Calculated properties

- Ga$_{4}$AlP$_{4}$N [Cm]: PBEsol harmonic average of the effective mass of holes over crystal directions 0.374 m_e, ΔH$_{mix}$ relative to Ga$_{4}$AlP$_{5}$ (Imm2) and Ga$_{4}$AlN$_{5}$ (Imm2) 129.8 meV atom⁻¹
- AlN, (110) film, about 11 Å thick, with B for the outermost Al: r2SCAN E$_{vac}$ − E$_{CBM}$ 4.97 eV
- Be$_{2}$Zn$_{6}$S$_{6}$TeSe [Pm]: SevenNet-l3i5 (machine-learned potential) formation energy -0.72 eV atom⁻¹
- Sn2GeTe4Se2, sheet: LDA (remark: doubtful: it includes the strain energy of another functional's geometry) formation energy -0.01 eV atom⁻¹
- Cd$_{5}$HgS$_{3}$Te$_{2}$Se [Pm]: Stillinger-Weber (force field) volume 28.1 Å3/atom
- GaAlTeO$_{6}$ [P$\bar{4}$2$_{1}$m], (100) surface, 4.6 Å thick film: PBE E$_{vac}$ − E$_{CBM}$ 6.17 eV
- Zr$_{3}$C$_{2}$N [P6$_{3}$22]: PBEsol electronic DOS in a window of about ±0.4 eV centered on the Fermi energy 0.313 states/eV per atom
- YPbPS, film with its surfaces parallel to the (110) planes, ~12 Å thick, indexed on the ordered crystal's axes: PBEsol WF 3.37 eV
- cinnabar-type HgO: r2SCAN+D3(BJ) cell parameter a 3.585 Å, c-axis lattice parameter 8.745 Å; vs measured: a = 3.577, c = 8.681 Å (trigonal)
- ordered Al$_{0.75}$In$_{0.25}$ [Pm$\bar{3}$m]: PBE volume 19.3 Å3/atom
- Hf$_{2}$NbN$_{3}$ [Immm], (001) surface, 19.0 Å thick film: revPBE (remark: doubtful: it includes the strain energy of another functional's geometry) surface formation energy 2.55 J/m2
- FeCoAs$_{2}$ [Pmn2$_{1}$]: PBE (remark: doubtful) electronic DOS in a window of about ±0.2 eV centered on the Fermi energy 0.349 states/eV per atom